{"formula": "Cu2HgO4", "sg": "I41/a", "case": "F on O's site, in equilibrium with the phases into which the crystal would decompose", "xc": "r2SCAN with HSE06 band edges", "remark": "further charges may be stable", "formation energy with Fermi level in mid gap [eV]": 0.26}
{"formula": "RaCoP2O7", "sg": "P-1, no. 2", "xc": "r2SCAN+U shifted to the HSE06 gap", "onset of direct absorption at 10 per μm [eV]": 7.44}
{"formula": "cubic Cu3NbSe4 (100) grown on orthorhombic Cs2Se3 (010)", "xc": "r2SCAN+rVV10", "work of separation [J/m²]": 0.55, "interface dipole [eV]": 2.14}
{"formula": "P6/mmm TaB2(0001) on Fdd2 PdF4(100)", "xc": "r2SCAN+rVV10", "remark": "this method failed a lab check: work of separation", "work of separation [J/m²]": 6.35}
{"formula": "Ba2Ge", "sg": "Pnma", "case": "electrons", "xc": "r2SCAN + SOC", "remark": "The undoped crystal's own electrons and holes change the coefficient by 10 μV/K or more up to 10¹⁸ per cm³ at 300 K, up to 10¹⁹ at 600 K and up to 10²⁰ at 900 K, and the second set's often at heavier doping and lower temperature too. Those values hang on the gap, and on giving electrons and holes the same relaxation time. r2SCAN usually makes a gap too narrow. HSE06 gives these bands a gap of 0.33 eV", "Seebeck coefficient at 900 K (doping 1e+18 per cm³) [μV/K]": -41}
{"formula": "ZnIr2S4", "sg": "Fd-3m, no. 227", "xc": "r2SCAN", "field gradient Vzz (Ir) [×10²¹ V/m²]": -13.2, "field gradient's asymmetry (Ir)": 0.00, "quadrupole coupling size (Ir) [MHz]": 261, "highest NQR line (Ir) [MHz]": 131}
{"formula": "NbAgAu2", "sg": "P4/mmm", "xc": "r2SCAN", "field gradient Vzz (Au) [×10²¹ V/m²]": -3.81, "field gradient's asymmetry (Au)": 0.00, "quadrupole coupling size (Au) [MHz]": 50.4, "highest NQR line (Au) [MHz]": 25.2}
{"formula": "SrIr2Si2", "sg": "I4/mmm, no. 139", "xc": "r2SCAN", "energy above hull [meV/atom]": 9}
{"formula": "zinc telluride", "sg": "P6_422, no. 181", "xc": "HSE06 + SOC", "undoped Seebeck coefficient (a, 600 K) [μV/K]": -858}
{"formula": "PtAu2Bi4", "sg": "Cmmm", "case": "197Au Mössbauer spectrum", "xc": "r2SCAN+rVV10", "quadrupole splitting (Au) [mm/s]": 1.92, "field gradient Vzz (Au) [×10²¹ V/m²]": 16.2, "field gradient's asymmetry (Au)": 0.88}
{"formula": "Ba3CoSn2O9", "sg": "P-3m1, no. 164", "xc": "r2SCAN + SOC", "magnetic anisotropy constant [MJ/m³]": 0.072, "magnetic anisotropy energy [meV per magnetic atom]": 0.092}
{"formula": "KLaP4O12", "sg": "P21", "case": "at 300 K", "xc": "r2SCAN", "lattice thermal conductivity (a) [W/(m K)]": 1.4, "lattice thermal conductivity (b) [W/(m K)]": 0.87, "lattice thermal conductivity (c) [W/(m K)]": 0.96}